| Formula | Space group | System | Method | Remark | Result |
|---|---|---|---|---|---|
| amorphous-phase InGaZnO₄ | - | O atom (bonded to 2 Ga and 1 Zn; 3.49 Å from the defect) at an O vacancy holding one H (charge +1; as H on metal; the missing O was bonded to 1 In and 3 Zn; nearest metals Zn at 1.8 Å, Zn at 2.0 Å, In at 2.2 Å, Zn at 2.6 Å and Ga at 3.3 Å) | DFT-r2SCAN | not checked against measurements; a learned potential made the glass; without the cell's charged background, about 0.2 eV higher per unit of positive charge; with the core hole its sign may differ | initial-state O 1s binding-energy shift (relative to its element's mean in the defect-free film) 0.13 eV; initial-state O 1s binding-energy shift (relative to the same atom without the defect) 0.05 eV |
| β-Ga2O3 | C2/m | interstitial F, charge -1, no free-carrier scattering, 1e20 defects/cm³ | HSE06 (partly with r2SCAN force constants) + T-matrix and Boltzmann transport | the same calculation in r2SCAN missed its lab check on dopants that give free carriers; the defect's scattering is probably a little low | mean phonon-defect scattering rate (1.5 THz) 1.5 ns⁻¹; mean phonon-defect scattering rate (2 THz) 8.7 ns⁻¹; mean phonon-defect scattering rate (3 THz) 35 ns⁻¹; mean phonon-defect scattering rate (4 THz) 93 ns⁻¹; mean phonon-defect scattering rate (6 THz) 85 ns⁻¹ |
| gaseous Pt(CO)3(PH3) | - | - | PBE0-D3(BJ) | - | Pt-C distance (centre to ligand) 1.932 Å; Pt-P distance (centre to ligand) 2.343 Å; intrinsic atomic orbital charge on the central Pt 0.68 e; Bader charge on the central Pt 0.14 e |
| the second intermediate in the aqueous cleavage of the Si-O bond of Si(OSiH3)2(CH3)-OSiH3 (a cluster model of a low-k organosilicate) by HF with acetic acid | - | 3 further explicit waters, etchant at 1 mol/L, its parts already together, associative path; at this point: adduct | ωB97M-V/SMD//B3LYP-D4 | - | Si-O Wiberg bond order (bond to the leaving group) 0.32; intrinsic atomic orbital charge on the central Si 1.81 e; intrinsic atomic orbital charge on the leaving O -0.85 e; Si-F Wiberg bond order (new bond) 0.47 |